DFT-r2SCAN run on monoclinic CuGaOS [P2₁/c] finished: net magnetic moment μ = 0.00 μB/atom